Computed values

We ran r²SCAN+rVV10 on a NaCl-type GdSb(100)/hexagonal BeO(101̄0) stack and found that its closest atomic contact across the interface is 2.43 angstrom and its interface dipole is 0.512 eV.
When an orthorhombic ZrPtGe(101)/tetragonal Ba₃SiO₅(112) stack is calculated with r²SCAN+rVV10, the closest atomic contact across the interface is 2.09 angstrom and the interface dipole is 3.45 eV.
We ran r²SCAN+rVV10 on a rhombohedral Ni₃C(011̄2)/SiO₂(100) (P4₁2₁2) stack and found that its closest atomic contact across the interface is 1.89 angstrom.
When a face-centered cubic Au(111)/rhombohedral Bi₂Te₂Se(0001) stack is calculated with r²SCAN+rVV10, the closest atomic contact across the interface is 2.79 angstrom and the interface dipole is 0.815 eV.
We ran r²SCAN+rVV10 on Fm-3m CsH(100) on Fd-3m Si(100), fit 2 and found that its closest atomic contact across the interface is 3.49 angstrom and its interface dipole is -1.63 eV.
We ran r²SCAN+rVV10 on I4/mmm Mn2Au(001) on Fm-3m SrO(100) and found that its closest atomic contact across the interface is 2.40 angstrom and its interface dipole is 2.05 eV.
When a hexagonal perovskite Ba₅Ta₄O₁₅(0001)/cubic Si(111) stack is calculated with r²SCAN+rVV10, the closest atomic contact across the interface is 3.21 angstrom.
We ran r²SCAN+rVV10 on an orthorhombic Cu₃Sn(001)/tetragonal BaWO₄(001) stack and found that its closest atomic contact across the interface is 2.36 angstrom and its interface dipole is 0.947 eV.